Calculated properties

We ran rVV10 on manganese chloride (MnCl2) (No. 4) (same cell size and shape as CrCl2) and found that its magnetization M is 0.00 Bohr magnetons per atom.
When CsKSnF6 (P312) (on the lattice of CsTlSnF6) is calculated with TASK, the calculated E_g^dir is 8.257 eV.
We ran PET-OMat-S (machine-learned potential) on the Hf-Pd-Ni-Al compound HfPdNiAl (No. 187) (remark: without LO-TO splitting) and found that its ω_max(Γ) is 329 cm-1.
When GaBPAs (No. 160) is calculated with DD-RSH-CAM, the calculated E_g^dir is 1.889 eV.
We ran r²SCAN+D3(BJ) on C4H7BrClNS2 (Cc) (at 1 GPa) and found that its volume per atom is 12.0 A^3/atom.
When the Cr-Pb compound CrPb (No. 198) is calculated with v2-sregTM (remark: not the ground state), the density of states within about 0.2 eV of the Fermi energy is 0.908 states/eV per atom, the spin polarisation in the vicinity of the Fermi level is -22.84 % and the largest local spin magnetic moment μ_spin is 3.461 μ_B.
We ran r2SCAN on Ga4NPAs2 (No. 156) and found that its formation enthalpy is -0.28 eV atom⁻¹.
When uranium antimonide (USb2) (No. 62) is calculated with PBEsol, the mass per unit volume is 10.25 g/cc, the average nearest-neighbor distance is 3.041 Å, the a is 7.418 Å, the b is 4.166 Å, the unit-cell edge length c is 10.10 Å and the average Sb-site bond length (first coordination sphere) is 3.143 Å. In experiments on USb2 (tetragonal, P4/nmm), the density is 10.04 g/cm³.